Simulation summary

[r2SCAN with spin-orbit coupling] alpha-bismuth triborate [C2, #5]: r2SCAN spin splitting at the valence band maximum = 48 meV, Rashba spin-orbit coupling strength at the top of the valence band in r2SCAN = 0.37 eV Å, fraction of the valence-band-edge spin texture along a single axis (r2SCAN) = 99 %, overall uniaxial spin fraction at the valence band maximum in r²SCAN = 99 %, CB-edge spin splitting Δc from r2SCAN = 176 meV
[r2SCAN+rVV10] calcium indium sulfide [P-3m1, #164]: net spin moment = 0.0 μ_B/atom
[r2SCAN+rVV10] C3HgKN3 [Cmcm, #63]: average volume per atom = 18 Å³/atom
[HSE] Li2LuO4Sc [I-4m2, #119]: calculated smallest direct gap = 5.91 eV
[r2SCAN+U] CdF6Fe [P-1, #2]: net spin moment = 0.5 μ_B/atom
[GGA-PBE] I6PbSrV [R3, #146]: net spin moment = 0.3 μ_B/atom
[rev-vdW-DF2] PTe2Ti2 [P-3m1, #164]: net spin moment = 0.0 μ_B/atom
[r²SCAN] MnMoN2 [Pbcm, #57]: maximum local magnetic moment = 3.81 μB, net magnetization = 0.00 T, min(E_non-FM) − EFM = -307 meV per magnetic atom
[r²SCAN] AsLi2NaO4 [I-42m, #121]: net spin moment = 0.0 μ_B/atom
[r²SCAN] CuFeLu2O5 [Pmn21, #31]: average volume per atom = 13 Å³/atom
[r2SCAN+U] F6Li3Ni [P1, #1]: average volume per atom = 9 Å³/atom
[r2SCAN+U] Be2I6Mn [Ibam, #72]: average volume per atom = 40 Å³/atom